First-principles data

At the PBEsol level, tetragonal lutetium nickel phosphide LuNi4P2 (001) in P4_2/mnm, no. 136 (8.9 Å thick film) shows a surface formation energy of 2.15 J/m2.
At the PBEsol level, rhombohedral hafnium zirconium titanium nitride HfZrTi2N4 (11-20) in R-3m, no. 166 (6.3 Å thick film) (remark: doubtful: it includes the strain energy of another functional's geometry) shows a surface formation energy of 2.98 J/m2.
According to PBE, fluorite-type CoSi2 (111) in Fm-3m, no. 225 (15.3 Å thick film) (remark: doubtful: it includes the strain energy of another functional's geometry) has a surface formation energy of 1.48 J/m2.
At the SevenNet-0 (machine-learned potential) level, tetragonal potassium magnesium chloride K2MgCl4 (100) in I4/mmm, no. 139 (4.9 Å thick film) shows a surface formation energy of 0.13 J/m2.
According to PBE, the (100) surface of InBi in P4/nmm (14.9 Å film) has a surface formation energy of 0.39 J/m2.
According to PBEsol, the (101) surface of ThCr2Si2-type BaRh2As2 in I4/mmm (3.8 Å film) has a surface formation energy of 1.10 J/m2.
According to PET-OMAD-S (machine-learned potential), ScAlO3 perovskite (001) in Pnma, no. 62 (9.9 Å thick film) has a surface formation energy of 1.81 J/m2.
According to r2SCAN+rVV10, tetragonal tungsten germanide WGe2 (001) in I4/mmm, no. 139 (4.1 Å thick film) (remark: doubtful: it includes the strain energy of another functional's geometry) has a surface formation energy of 1.83 J/m2.
At the AM05 level, the (001) surface of NaTl in Fd-3m (9.3 Å film) (remark: doubtful: it includes the strain energy of another functional's geometry) shows a surface formation energy of 0.39 J/m2.
According to r2SCAN, cubic Nb (111) in Im-3m, no. 229 (13.2 Å thick film) (remark: doubtful: it includes the strain energy of another functional's geometry) has a surface formation energy of 2.53 J/m2. Experiment gives Nb (Im-3m) a mean surface energy of 2.1 J/m² (high temperature, printed temperature unit doubtful).
According to PBEsol, rock-salt HfC (001) (9.2 Å thick film) has a surface formation energy of 1.99 J/m2. In the lab, HfC (phase not stated) shows a mean surface energy of 2.13 J/m² (1723 K, multiphase equilibrium).
At the PBE level, orthorhombic TiGeO4 (010) in Cmmm, no. 65 (9.6 Å thick film) (remark: doubtful: it includes the strain energy of another functional's geometry) shows a surface formation energy of 0.96 J/m2.